Relaxed structures from a DFT study of Pb on Ga's site in Ga3AlAs4 (P-43m)

They can include metastable forms and reference structures, such as a clean host or a free molecule. Learned potentials proposed many of the starting structures, and made any amorphous part.

A periodic cell (Al6As24Ga17Pb, charge +1), relaxed in r2SCAN:
48
Lattice="-5.6712 -5.6712 5.6712 -5.6712 5.6712 5.6712 -5.6712 0 -11.3425" pbc="T T T"
As -7.21 1.285 -6.972
Ga -8.449 -2.812 -5.715
Al -5.633 -0.041 -5.64
Ga -8.544 2.858 -5.646
As -9.784 -4.385 -4.383
As -4.233 1.404 -4.256
As -12.75 4.24 -4.26
As -7.063 -1.441 -4.238
As -9.929 1.406 -4.247
Ga -8.446 0.035 -2.863
Pb -11.335 -2.864 -2.848
Ga -2.824 -0.024 -2.845
Ga -11.332 2.833 -2.843
As -4.242 -1.417 -1.415
As -12.734 1.407 -1.439
As -7.058 1.431 -1.42
As -9.916 4.241 -1.424
As -9.791 -1.311 -1.309
Ga -8.447 -2.871 0.035
Al -11.345 0.034 0.033
Al -5.662 -0.008 -0.011
Ga -8.493 2.831 -0.007
As -12.729 -1.443 1.403
As -7.064 -1.413 1.425
As -9.906 1.427 1.424
As -4.254 1.406 1.404
As -7.077 4.252 1.399
Ga -11.316 -2.849 2.821
Ga -5.676 -2.848 2.831
Ga -2.874 -0.052 2.798
Ga -8.496 -0.005 2.827
Ga -5.676 2.825 2.801
Ga -14.117 -0.054 2.859
Ga -11.314 2.825 2.851
As -7.085 -4.268 4.238
As -9.928 -1.413 4.229
As -7.085 1.428 4.229
As -4.259 4.23 4.223
As -4.266 -1.441 4.253
As -12.734 1.406 4.25
Ga -8.545 -2.871 5.615
Al -5.65 0.035 5.625
Al -5.69 5.626 5.625
Al -11.329 -0.009 5.668
Ga -8.499 2.831 5.66
As -7.205 -1.31 6.963
As -9.933 1.431 7.075
Ga -8.547 0.035 8.52

A periodic cell (Al6As24Ga17Pb, charge -1), relaxed in r2SCAN with forces of up to 0.25 eV/Å left:
48
Lattice="-5.6712 -5.6712 5.6712 -5.6712 5.6712 5.6712 -5.6712 0 -11.3425" pbc="T T T"
Ga -8.53 -0.021 -8.472
As -7.135 1.352 -7.037
Ga -8.436 -2.808 -5.726
Ga -8.499 2.842 -5.69
Al -5.702 -0.012 -5.637
As -9.904 1.41 -4.276
As -7.111 -1.408 -4.202
As -4.225 1.381 -4.241
Pb -11.043 -3.008 -3.109
Ga -11.289 2.855 -2.899
Ga -5.678 -2.815 -2.8
Ga -8.508 0.036 -2.78
Ga -2.814 -0.016 -2.814
Ga -5.635 2.781 -2.835
As -12.685 1.469 -1.495
As -7.105 -4.223 -1.385
As -4.265 -1.404 -1.396
As -7.078 1.438 -1.388
As -9.94 4.266 -1.406
As -9.864 -1.279 -1.256
Al -11.393 0.049 0.046
Al -5.687 -0.003 0.014
Ga -8.536 2.838 0.013
Ga -8.505 -2.794 0.056
As -15.025 0.817 0.847
As -12.701 -1.491 1.444
As -1.432 -1.409 1.417
As -4.241 1.385 1.393
As -7.094 4.238 1.416
As -7.088 -1.393 1.467
As -9.959 1.45 1.454
Ga -5.667 2.784 2.777
Ga -5.685 -2.816 2.862
Ga -14.104 -0.074 2.885
Ga -8.543 0.017 2.852
As -9.965 -1.412 4.246
As -7.115 1.447 4.236
As -4.283 4.191 4.184
As -7.101 -4.228 4.268
As -4.291 -1.413 4.29
Al -5.704 5.598 5.597
Ga -8.541 -2.792 5.67
Al -11.369 0.01 5.683
Al -5.725 0.043 5.666
Ga -8.526 2.84 5.685
As -7.216 -1.284 7.03
As -9.972 1.449 7.099
Ga -8.551 0.054 8.536

A periodic cell (Al6As24Ga17Pb, atomic moments summing to 0.5 μB), relaxed in r2SCAN:
48
Lattice="-5.6712 -5.6712 5.6712 -5.6712 5.6712 5.6712 -5.6712 0 -11.3425" pbc="T T T"
As -7.237 1.225 -6.935
Ga -8.452 -2.834 -5.702
Ga -8.541 2.836 -5.661
Al -5.647 -0.055 -5.628
As -9.751 -4.446 -4.424
As -4.226 1.398 -4.259
As -12.75 4.248 -4.26
As -7.069 -1.448 -4.222
As -9.933 1.411 -4.244
Pb -11.329 -2.864 -2.845
Ga -8.45 0.038 -2.85
Ga -2.824 -0.03 -2.843
Ga -11.331 2.837 -2.846
As -4.245 -1.419 -1.403
As -12.729 1.412 -1.446
As -7.047 1.441 -1.426
As -9.914 4.248 -1.428
As -9.767 -1.265 -1.267
Ga -8.452 -2.846 0.035
Al -11.338 0.041 0.036
Al -5.667 -0.006 -0.008
Ga -8.499 2.828 -0.015
As -12.721 -1.46 1.39
As -7.062 -1.41 1.441
As -9.918 1.444 1.433
As -4.245 1.401 1.394
As -7.078 4.251 1.388
Ga -11.308 -2.849 2.807
Ga -5.684 -2.847 2.845
Ga -14.107 -0.062 2.839
Ga -2.884 -0.063 2.817
Ga -8.497 0.012 2.826
Ga -5.666 2.826 2.781
Ga -11.326 2.826 2.871
As -7.091 -4.271 4.244
As -9.932 -1.409 4.214
As -7.075 1.445 4.22
As -4.255 4.224 4.206
As -4.275 -1.456 4.266
As -12.745 1.402 4.261
Ga -8.54 -2.846 5.617
Al -5.66 0.041 5.622
Al -5.674 5.618 5.615
Al -11.327 -0.007 5.665
Ga -8.493 2.829 5.666
As -7.229 -1.266 6.928
As -9.945 1.442 7.08
Ga -8.546 0.04 8.505

A periodic cell (Al6As24Ga17Pb, charge -1), relaxed in r2SCAN:
48
Lattice="-5.6712 -5.6712 5.6712 -5.6712 5.6712 5.6712 -5.6712 0 -11.3425" pbc="T T T"
As -9.957 -1.41 -7.046
As -7.165 1.341 -7.017
Ga -8.433 -2.816 -5.723
Ga -8.512 2.854 -5.687
Al -5.7 -0.005 -5.641
As -9.508 -4.708 -4.686
As -9.917 1.426 -4.27
As -4.225 1.398 -4.255
As -7.109 -1.398 -4.207
Pb -11.1 -2.923 -3.033
Ga -11.304 2.863 -2.881
Ga -5.678 -2.797 -2.795
Ga -2.811 -0.001 -2.831
Ga -8.497 0.057 -2.793
As -12.7 1.462 -1.484
As -7.102 -4.221 -1.398
As -4.257 -1.388 -1.401
As -7.06 1.464 -1.41
As -9.934 4.278 -1.414
As -9.817 -1.222 -1.213
Al -5.679 0.018 0.003
Ga -8.527 2.851 -0.002
Ga -8.488 -2.789 0.052
Al -11.373 0.075 0.055
As -12.704 -1.467 1.422
As -1.429 -1.401 1.419
As -4.24 1.406 1.391
As -7.087 4.257 1.396
As -7.075 -1.378 1.46
As -9.951 1.481 1.456
Ga -11.3 -2.857 2.815
Ga -8.53 0.037 2.837
Ga -5.662 2.815 2.771
Ga -5.686 -2.796 2.866
Ga -14.098 -0.069 2.859
Ga -2.868 -0.017 2.861
As -9.955 -1.393 4.227
As -7.103 1.468 4.224
As -4.281 4.214 4.189
As -7.095 -4.223 4.259
Al -5.697 5.607 5.597
Ga -8.543 -2.787 5.651
Al -11.354 0.026 5.67
Al -5.723 0.057 5.657
Ga -8.518 2.854 5.68
As -7.252 -1.247 6.993
As -9.974 1.474 7.096
Ga -8.566 0.068 8.524

A periodic cell (Al12As48Ga35Pb, charge +1), relaxed in r2SCAN:
96
Lattice="5.6712 11.3425 5.6712 5.6712 5.6712 -11.3425 -5.6712 11.3425 -5.6712" pbc="T T T"
Ga 0.002 14.173 -14.175
As 1.419 15.592 -12.753
Ga 2.843 14.179 -11.333
Al 0.019 16.975 -11.299
Ga 2.883 19.823 -11.299
As 4.131 10.045 -10.043
As 1.396 12.775 -9.937
As -1.429 15.584 -9.912
As 4.258 15.599 -9.922
As 1.421 18.427 -9.917
As 4.27 21.277 -9.912
As 7.086 24.103 -9.925
Pb 5.669 8.502 -8.508
Ga 2.788 11.389 -8.482
Ga 0.001 14.183 -8.506
Ga 5.673 14.182 -8.504
Ga 2.842 17.008 -8.497
Ga 5.67 19.84 -8.508
Ga 2.834 22.68 -8.497
As 1.406 9.929 -7.083
As -1.4 12.75 -7.106
As 4.253 12.766 -7.085
As 1.416 15.595 -7.087
As 7.085 15.597 -7.086
As 4.254 18.431 -7.087
As 1.41 21.265 -7.087
As 7.068 21.274 -7.103
As 4.254 24.103 -7.089
As 4.122 6.968 -6.965
As 7.212 10.048 -6.97
Al 0.001 11.351 -5.664
Ga -2.785 14.202 -5.714
Ga 2.829 14.18 -5.665
Ga 8.503 14.177 -5.675
Al 0.01 17.018 -5.675
Al 5.659 17.004 -5.676
Ga 2.834 19.85 -5.675
Ga 8.463 19.823 -5.719
Al 5.661 22.682 -5.672
Ga 2.785 8.53 -5.619
Al 5.651 11.385 -5.626
As -4.129 12.639 -4.376
As -1.397 9.908 -4.265
As -1.402 15.601 -4.257
As 4.25 15.595 -4.253
As 9.924 15.59 -4.255
As 1.426 18.426 -4.259
As 7.076 18.424 -4.263
As 4.255 21.263 -4.255
As 1.395 7.075 -4.234
As 4.251 9.929 -4.245
As 1.418 12.757 -4.248
As 7.094 12.776 -4.232
Ga 8.455 16.966 -2.86
Ga -2.784 17.062 -2.859
Ga 0.015 19.849 -2.854
Ga 2.841 5.678 -2.831
Ga 0.002 8.508 -2.827
Ga 5.67 8.505 -2.832
Ga -2.789 11.296 -2.813
Ga 2.83 11.344 -2.824
Ga 0.006 14.176 -2.832
Ga 5.653 14.176 -2.828
Ga 2.836 17.01 -2.834
Ga 5.668 19.846 -2.838
Ga 2.838 22.684 -2.844
As 1.419 4.255 -1.421
As -1.428 7.101 -1.43
As 4.258 7.087 -1.413
As 1.415 9.923 -1.411
As -1.405 12.751 -1.412
As 4.249 12.755 -1.411
As 1.418 15.592 -1.417
As 7.064 15.582 -1.404
As 4.255 18.431 -1.42
As -1.39 18.452 -1.41
As 1.429 21.255 -1.433
Al 0.022 5.713 -0.04
Ga 2.843 8.511 -0.002
Al 0.011 11.338 0.01
Al 5.67 11.342 -0.001
Ga 2.835 14.177 0.003
Ga 8.503 14.171 -0.001
Al 0.009 17.011 -0.002
Al 5.659 17.014 0.003
Ga 2.837 19.841 0
As 1.419 7.095 1.417
As 4.26 9.924 1.413
As 1.421 12.759 1.421
As 7.085 12.757 1.417
As 4.254 15.594 1.42
Ga 2.832 11.33 2.828
Ga 5.673 14.176 2.831
Ga 2.833 17.01 2.829
As 4.251 12.754 4.244
Al 5.65 11.3 5.628

A periodic cell (Al12As48Ga35Pb, charge -1), relaxed in r2SCAN:
96
Lattice="5.6712 11.3425 5.6712 5.6712 5.6712 -11.3425 -5.6712 11.3425 -5.6712" pbc="T T T"
Ga 0.009 14.199 -14.175
As 1.411 15.624 -12.746
As 4.246 18.458 -12.744
Al 0.006 11.348 -11.353
Ga 2.851 14.194 -11.359
Ga 2.819 8.543 -11.348
Al 5.638 11.372 -11.343
Al -0.036 17.014 -11.318
Ga 2.846 19.898 -11.308
As 4.168 10.02 -9.985
As 1.438 12.773 -9.97
As 7.087 12.763 -9.919
As -1.407 15.58 -9.91
As 4.26 15.612 -9.927
As 1.412 18.444 -9.93
As 4.281 21.288 -9.905
Pb 5.933 8.279 -8.723
Ga 0.052 14.17 -8.566
Ga 2.807 5.665 -8.465
Ga 0.007 8.514 -8.507
Ga -2.816 11.353 -8.494
Ga 2.814 11.368 -8.511
Ga 8.526 11.388 -8.466
Ga 5.674 14.187 -8.501
Ga 2.837 17.029 -8.509
Ga 5.682 19.856 -8.509
Ga 2.84 22.699 -8.501
As -1.334 12.787 -7.154
As 1.414 9.94 -7.084
As 4.251 12.768 -7.085
As 1.421 15.596 -7.11
As 7.093 15.607 -7.08
As 4.266 18.438 -7.093
As 9.923 18.445 -7.076
As 1.416 21.278 -7.086
As 7.078 21.276 -7.106
As 4.259 24.118 -7.086
As 4.146 7.028 -6.98
As 7.169 10.062 -6.965
Ga 2.835 2.844 -5.666
Al 0 5.684 -5.657
Ga -2.823 8.531 -5.673
Al -0.015 11.348 -5.673
Ga -2.754 14.206 -5.748
Ga 2.831 14.187 -5.675
Ga 8.519 14.193 -5.658
Al 0 16.995 -5.693
Al 5.677 17.025 -5.663
Ga 2.847 19.856 -5.679
Ga 2.806 8.517 -5.641
Al 5.674 11.388 -5.634
As -3.712 12.229 -4.798
As 4.249 9.942 -4.251
As 1.41 12.766 -4.254
As 4.259 15.598 -4.255
As 1.436 18.394 -4.303
As 4.263 21.277 -4.26
As 1.433 7.064 -4.231
As -1.337 9.867 -4.236
As 7.088 12.794 -4.225
As -1.424 15.621 -4.243
As 9.924 15.625 -4.239
As 7.097 18.437 -4.25
Ga 0.035 19.812 -2.898
Ga 0.01 2.842 -2.822
Ga -2.832 5.684 -2.832
Ga 2.852 5.657 -2.83
Ga 0.043 8.464 -2.835
Ga 5.667 8.516 -2.836
Ga -2.752 11.277 -2.817
Ga 2.822 11.343 -2.826
Ga -0.002 14.19 -2.835
Ga 5.662 14.186 -2.812
Ga 2.844 17.014 -2.838
As 1.417 21.21 -1.494
As 1.41 4.278 -1.399
As -1.41 7.111 -1.431
As 4.253 7.094 -1.411
As 1.408 9.926 -1.41
As 4.244 12.759 -1.41
As 1.418 15.608 -1.411
As 7.059 15.591 -1.395
As 4.257 18.435 -1.417
As -1.383 18.469 -1.418
Al -0.001 22.613 -0.081
Ga 2.83 8.516 0.007
Al -0.001 11.357 -0.003
Al 5.671 11.351 0.006
Ga 2.839 14.187 0.008
Al 0.008 17.035 0.005
As 4.26 9.924 1.413
As 1.422 12.76 1.417
As 7.092 12.763 1.423
As 4.258 15.604 1.426
As 1.426 18.45 1.418
Ga 2.846 11.347 2.839

A periodic cell (Al12As48Ga35Pb, atomic moments summing to 0.6 μB), relaxed in r2SCAN:
96
Lattice="5.6712 11.3425 5.6712 5.6712 5.6712 -11.3425 -5.6712 11.3425 -5.6712" pbc="T T T"
Ga 0.003 14.17 -14.175
As 1.414 15.598 -12.76
Ga 2.834 14.177 -11.342
Al -0.003 16.964 -11.295
Al 5.67 17.007 -11.342
Ga 2.873 19.843 -11.301
As 4.107 10.069 -10.074
As 1.396 12.779 -9.935
As 7.09 12.755 -9.921
As -1.426 15.569 -9.896
As 4.255 15.592 -9.925
As 1.413 18.427 -9.924
As 7.083 18.419 -9.924
As 4.277 21.268 -9.905
Pb 5.674 8.484 -8.503
Ga -2.822 11.337 -8.509
Ga 2.794 11.377 -8.504
Ga 0.003 14.172 -8.509
Ga 5.674 14.176 -8.503
Ga 2.836 17.007 -8.506
Ga -0.002 19.845 -8.503
Ga 5.671 19.837 -8.505
Ga 2.838 22.683 -8.503
Ga 8.503 22.678 -8.505
As 1.417 9.916 -7.09
As -1.379 12.744 -7.108
As 4.254 12.755 -7.089
As 1.418 15.589 -7.093
As 7.092 15.591 -7.083
As 4.255 18.42 -7.088
As 1.417 21.267 -7.087
As 7.065 21.262 -7.105
As 4.252 24.101 -7.083
As 4.084 6.915 -6.92
As 7.242 10.082 -6.934
Al -0.007 5.667 -5.657
Al 0.01 11.333 -5.671
Ga -2.782 14.173 -5.716
Ga 2.833 14.174 -5.673
Ga 8.512 14.174 -5.664
Al 0.002 17 -5.681
Al 5.668 17.003 -5.67
Ga 2.836 19.841 -5.677
Ga 8.468 19.836 -5.709
Al 5.672 22.681 -5.675
Ga 2.786 8.501 -5.62
Al 5.669 11.382 -5.628
As -4.084 12.585 -4.422
As -1.382 9.895 -4.265
As 4.254 9.92 -4.254
As 1.418 12.753 -4.253
As -1.41 15.591 -4.254
As 4.253 15.588 -4.255
As 1.425 18.406 -4.273
As 7.083 18.422 -4.253
As 4.257 21.263 -4.265
As 1.391 7.073 -4.216
As 7.083 12.784 -4.221
As 9.93 15.596 -4.247
Ga 0.027 19.843 -2.867
Ga 2.833 5.66 -2.827
Ga -0.003 8.497 -2.824
Ga -2.783 11.288 -2.833
Ga 2.825 11.326 -2.831
Ga 0.007 14.174 -2.831
Ga 5.643 14.167 -2.81
Ga 2.838 17.003 -2.836
Ga 8.452 16.958 -2.833
Ga -2.785 17.055 -2.836
Ga 5.665 19.843 -2.838
As 1.414 4.244 -1.408
As -1.428 7.105 -1.431
As 4.253 7.081 -1.415
As 1.41 9.916 -1.41
As 4.236 12.736 -1.409
As -1.416 12.756 -1.416
As 1.419 15.593 -1.409
As 7.049 15.569 -1.398
As 4.257 18.419 -1.416
As -1.38 18.461 -1.419
As 1.433 21.24 -1.449
Al 0.001 5.706 -0.035
Ga 2.836 8.502 0.002
Al 5.668 11.333 0.003
Ga 2.833 14.166 0.008
Ga 8.501 14.171 0.005
Al 0.003 17.014 0.001
Ga 2.842 19.84 -0.002
Al 0.004 22.631 -0.047
As 4.254 9.918 1.416
As 7.088 12.746 1.419
As 4.25 15.588 1.423
As 1.421 18.427 1.417
Ga 2.835 11.336 2.835
Ga 5.673 14.168 2.837
As 4.257 12.751 4.257

A periodic cell (Al12As48Ga35Pb, charge -1), relaxed in r2SCAN:
96
Lattice="5.6712 11.3425 5.6712 5.6712 5.6712 -11.3425 -5.6712 11.3425 -5.6712" pbc="T T T"
Ga 2.836 11.35 -14.169
Ga 0.005 14.188 -14.171
Ga 2.863 22.738 -14.136
As 1.41 15.619 -12.75
As 4.242 18.446 -12.747
Al 5.646 11.363 -11.344
Ga -2.837 14.177 -11.328
Ga 2.847 14.184 -11.35
Al -0.032 16.996 -11.304
Al 5.66 17.014 -11.34
Ga 2.848 19.888 -11.307
Al 5.677 22.692 -11.331
As 4.149 10.035 -10.002
As 1.431 12.768 -9.962
As 7.083 12.763 -9.916
As -1.416 15.576 -9.895
As 4.251 15.605 -9.918
As 1.41 18.442 -9.929
As 7.082 18.425 -9.927
As 4.278 21.278 -9.894
Pb 5.888 8.313 -8.64
Ga 0.04 14.16 -8.552
Ga 0.001 8.504 -8.505
Ga -2.82 11.348 -8.496
Ga 2.812 11.364 -8.504
Ga 5.67 14.182 -8.496
Ga 2.833 17.025 -8.503
Ga 8.508 17.012 -8.503
Ga 5.677 19.844 -8.5
Ga 2.837 22.697 -8.497
As 1.412 9.929 -7.082
As -1.344 12.77 -7.14
As 4.25 12.767 -7.078
As 1.419 15.591 -7.109
As 7.091 15.601 -7.079
As 4.262 18.429 -7.082
As 9.923 18.43 -7.079
As 1.416 21.275 -7.085
As 7.073 21.267 -7.107
As 4.259 24.112 -7.079
As 4.116 6.993 -6.943
As 7.195 10.107 -6.931
Ga -2.826 8.515 -5.673
Al -0.008 11.337 -5.666
Ga -2.749 14.191 -5.743
Ga 2.831 14.182 -5.67
Ga 8.516 14.186 -5.653
Al -0.007 16.981 -5.69
Al 5.674 17.011 -5.657
Ga 2.838 19.845 -5.675
Ga 8.489 19.868 -5.678
Al 5.676 22.68 -5.676
Al -0.004 5.672 -5.648
Ga 2.799 8.505 -5.626
Al 5.668 11.392 -5.614
As -3.821 12.333 -4.706
As 1.407 12.766 -4.252
As 1.425 18.386 -4.301
As 7.09 18.431 -4.25
As 4.255 21.27 -4.26
As 1.413 7.07 -4.224
As -1.348 9.866 -4.242
As 4.243 9.937 -4.239
As 7.079 12.802 -4.213
As -1.427 15.612 -4.235
As 4.252 15.595 -4.246
As 9.924 15.621 -4.237
Ga 0.039 19.809 -2.891
Ga 0.006 2.829 -2.821
Ga 2.841 5.656 -2.824
Ga 0.028 8.468 -2.826
Ga 5.667 8.508 -2.831
Ga -2.757 11.272 -2.831
Ga 2.817 11.34 -2.82
Ga -0.004 14.18 -2.826
Ga 5.653 14.182 -2.794
Ga 2.839 17.009 -2.831
Ga 8.469 16.995 -2.793
As 1.421 21.211 -1.491
As 1.411 4.26 -1.401
As -1.413 7.106 -1.421
As 4.252 7.089 -1.41
As 1.406 9.924 -1.406
As 4.239 12.75 -1.399
As 1.416 15.602 -1.408
As 7.055 15.583 -1.388
As 4.258 18.425 -1.412
As -1.375 18.47 -1.41
Al 0.006 22.604 -0.079
Ga 2.829 8.505 0.011
Al 5.667 11.336 0.012
Ga 2.833 14.177 0.016
As 4.255 9.919 1.421
As 7.085 12.755 1.422
As 4.25 15.597 1.432
As 1.421 18.444 1.419

A periodic cell (Al6As24Ga17Pb, charge -1), relaxed in r2SCAN with forces of up to 0.27 eV/Å left:
48
Lattice="-5.6712 -5.6712 5.6712 -5.6712 5.6712 5.6712 -5.6712 0 -11.3425" pbc="T T T"
As -7.066 -1.377 -9.901
Ga -8.555 -0.064 -8.405
As -7.241 1.193 -6.757
Ga -8.434 -2.824 -5.679
Al -5.616 -0.076 -5.558
Ga -8.541 2.853 -5.605
As -9.61 -4.457 -4.374
As -7.072 -1.45 -4.182
As -9.94 1.439 -4.22
Pb -11.918 -3.373 -3.384
Ga -5.669 2.773 -2.866
Ga -8.562 -0.05 -2.79
Ga -2.792 -0.003 -2.798
Ga -11.338 2.846 -2.833
As -10.053 -1.534 -1.541
As -7.075 -4.247 -1.369
As -4.247 -1.42 -1.418
As -12.725 1.442 -1.427
As -7.091 1.396 -1.414
As -9.902 4.25 -1.409
Ga -8.571 -2.785 -0.051
Al -11.299 -0.044 -0.059
Al -16.922 -0.029 -0.018
Al -5.649 0.008 0.008
Ga -8.487 2.837 0
As -9.862 -4.274 1.44
As -12.693 -1.46 1.406
As -7.13 -1.383 1.397
As -9.934 1.421 1.391
As -4.2 1.421 1.42
As -7.064 4.278 1.402
Ga -5.756 -2.805 2.832
Ga -8.528 0.028 2.821
Ga -5.653 2.845 2.772
Ga -14.043 -0.079 2.884
Ga -11.343 2.791 2.861
As -9.992 -1.394 4.198
As -7.089 1.489 4.187
As -7.074 -4.238 4.309
As -4.327 -1.464 4.304
Ga -8.553 -2.729 5.628
Al -5.667 0.126 5.61
Al -11.322 0.03 5.686
Ga -8.483 2.868 5.684
As -7.29 -1.048 6.891
As -9.969 1.507 7.106
Ga -8.574 0.127 8.533
As -9.902 -1.447 9.875

A periodic cell (Al6As24Ga17Pb, charge +1), relaxed in HSE06 with forces of up to 0.13 eV/Å left:
48
Lattice="-5.6712 -5.6712 5.6712 -5.6712 5.6712 5.6712 -5.6712 0 -11.3425" pbc="T T T"
As -7.193 1.298 -6.988
Ga -8.454 -2.817 -5.712
Al -5.635 -0.043 -5.642
Ga -8.539 2.854 -5.648
As -9.796 -4.376 -4.373
As -4.237 1.404 -4.258
As -12.75 4.242 -4.26
As -7.068 -1.44 -4.24
As -9.929 1.406 -4.248
Ga -8.451 0.032 -2.86
Pb -11.33 -2.847 -2.845
Ga -2.825 -0.021 -2.844
Ga -11.332 2.833 -2.844
As -4.242 -1.419 -1.418
As -12.735 1.406 -1.438
As -7.059 1.428 -1.421
As -9.915 4.242 -1.426
As -9.804 -1.325 -1.32
Ga -8.451 -2.869 0.034
Al -11.343 0.031 0.03
Al -5.662 -0.01 -0.012
Ga -8.493 2.83 -0.007
As -12.73 -1.442 1.403
As -7.065 -1.415 1.424
As -9.908 1.427 1.424
As -4.254 1.407 1.405
As -7.079 4.252 1.401
Ga -11.317 -2.848 2.823
Ga -5.674 -2.847 2.83
Ga -8.496 -0.005 2.827
Ga -2.872 -0.05 2.8
Ga -11.317 2.826 2.849
Ga -5.675 2.826 2.803
Ga -14.12 -0.05 2.856
As -7.083 -4.267 4.24
As -9.927 -1.414 4.23
As -7.084 1.427 4.231
As -4.254 4.23 4.225
As -4.263 -1.441 4.254
As -12.738 1.407 4.25
Ga -8.543 -2.869 5.618
Al -5.651 0.032 5.627
Al -5.687 5.628 5.627
Al -11.331 -0.01 5.667
Ga -8.499 2.831 5.66
As -7.191 -1.324 6.975
As -9.932 1.427 7.075
Ga -8.543 0.033 8.516

A periodic cell (Al6As24Ga17Pb, net moment 1 μB), relaxed in HSE06:
48
Lattice="-5.6712 -5.6712 5.6712 -5.6712 5.6712 5.6712 -5.6712 0 -11.3425" pbc="T T T"
As -7.237 1.225 -6.935
Ga -8.452 -2.834 -5.702
Ga -8.541 2.836 -5.661
Al -5.647 -0.055 -5.628
As -9.751 -4.446 -4.424
As -4.226 1.398 -4.259
As -12.75 4.248 -4.26
As -7.069 -1.448 -4.222
As -9.933 1.411 -4.244
Pb -11.329 -2.864 -2.845
Ga -8.45 0.038 -2.85
Ga -2.824 -0.03 -2.843
Ga -11.331 2.837 -2.846
As -4.245 -1.419 -1.403
As -12.729 1.412 -1.446
As -7.047 1.441 -1.426
As -9.914 4.248 -1.428
As -9.767 -1.265 -1.267
Ga -8.452 -2.846 0.035
Al -11.338 0.041 0.036
Al -5.667 -0.006 -0.008
Ga -8.499 2.828 -0.015
As -12.721 -1.46 1.39
As -7.062 -1.41 1.441
As -9.918 1.444 1.433
As -4.245 1.401 1.394
As -7.078 4.251 1.388
Ga -11.308 -2.849 2.807
Ga -5.684 -2.847 2.845
Ga -14.107 -0.062 2.839
Ga -2.884 -0.063 2.817
Ga -8.497 0.012 2.826
Ga -5.666 2.826 2.781
Ga -11.326 2.826 2.871
As -7.091 -4.271 4.244
As -9.932 -1.409 4.214
As -7.075 1.445 4.22
As -4.255 4.224 4.206
As -4.275 -1.456 4.266
As -12.745 1.402 4.261
Ga -8.54 -2.846 5.617
Al -5.66 0.041 5.622
Al -5.674 5.618 5.615
Al -11.327 -0.007 5.665
Ga -8.493 2.829 5.666
As -7.229 -1.266 6.928
As -9.945 1.442 7.08
Ga -8.546 0.04 8.505

A periodic cell (Al6As24Ga17Pb, charge -1), relaxed in HSE06:
48
Lattice="-5.6712 -5.6712 5.6712 -5.6712 5.6712 5.6712 -5.6712 0 -11.3425" pbc="T T T"
Ga -8.522 -0.017 -8.47
As -7.123 1.367 -7.044
Ga -8.445 -2.801 -5.716
Ga -8.501 2.844 -5.694
Al -5.705 -0.011 -5.644
As -9.904 1.413 -4.275
As -4.226 1.382 -4.256
As -7.104 -1.406 -4.198
Pb -11.025 -3.028 -3.129
Ga -11.294 2.852 -2.892
Ga -5.68 -2.817 -2.79
Ga -8.518 0.028 -2.781
Ga -2.819 -0.016 -2.823
Ga -5.634 2.786 -2.849
As -12.702 1.476 -1.488
As -7.102 -4.231 -1.377
As -4.261 -1.402 -1.39
As -7.078 1.441 -1.403
As -9.938 4.264 -1.403
As -9.89 -1.289 -1.265
Ga -8.507 -2.788 0.047
Al -5.693 -0.001 0.009
Al -11.404 0.051 0.042
Ga -8.534 2.834 0.014
As -15.035 0.833 0.858
As -12.712 -1.486 1.441
As -1.435 -1.415 1.418
As -4.235 1.377 1.387
As -7.087 4.242 1.407
As -7.09 -1.39 1.469
As -9.967 1.448 1.453
Ga -5.657 2.788 2.768
Ga -5.697 -2.818 2.87
Ga -14.108 -0.067 2.882
Ga -8.538 0.026 2.856
As -9.957 -1.42 4.239
As -7.093 1.448 4.235
As -4.293 4.198 4.194
As -7.109 -4.238 4.272
As -4.292 -1.411 4.285
Al -5.703 5.606 5.612
Ga -8.533 -2.79 5.676
Al -11.352 0.009 5.681
Al -5.72 0.035 5.674
Ga -8.522 2.83 5.684
As -7.201 -1.295 7.049
As -9.972 1.451 7.112
Ga -8.551 0.046 8.541

A periodic cell (Al6As24Ga17Pb, charge +1), relaxed in DD-RSH-CAM with forces of up to 0.16 eV/Å left:
48
Lattice="-5.6712 -5.6712 5.6712 -5.6712 5.6712 5.6712 -5.6712 0 -11.3425" pbc="T T T"
As -7.189 1.298 -6.987
Ga -8.454 -2.815 -5.711
Al -5.635 -0.042 -5.642
Ga -8.539 2.855 -5.649
As -9.801 -4.376 -4.374
As -9.931 1.403 -4.251
As -4.24 1.402 -4.26
As -12.746 4.244 -4.262
As -7.065 -1.438 -4.242
Ga -8.452 0.03 -2.861
Pb -11.329 -2.847 -2.845
Ga -2.825 -0.021 -2.844
Ga -11.332 2.833 -2.844
As -4.244 -1.416 -1.415
As -12.733 1.403 -1.435
As -7.058 1.424 -1.419
As -9.918 4.245 -1.423
As -9.809 -1.325 -1.32
Ga -8.452 -2.87 0.033
Al -11.343 0.031 0.029
Al -5.662 -0.01 -0.012
Ga -8.494 2.83 -0.008
As -12.728 -1.439 1.4
As -7.064 -1.413 1.42
As -9.91 1.424 1.421
As -4.256 1.404 1.403
As -7.077 4.255 1.397
Ga -11.317 -2.847 2.824
Ga -5.674 -2.847 2.83
Ga -8.496 -0.005 2.827
Ga -2.871 -0.049 2.8
Ga -11.316 2.826 2.85
Ga -5.676 2.826 2.803
Ga -14.122 -0.049 2.857
As -7.08 -4.269 4.243
As -9.929 -1.411 4.234
As -7.081 1.424 4.234
As -4.258 4.233 4.227
As -4.266 -1.438 4.256
As -12.735 1.405 4.252
Ga -8.541 -2.87 5.619
Al -5.651 0.031 5.628
Al -5.688 5.629 5.627
Al -11.331 -0.01 5.667
Ga -8.499 2.831 5.661
As -7.186 -1.324 6.975
As -9.934 1.424 7.072
Ga -8.542 0.031 8.517
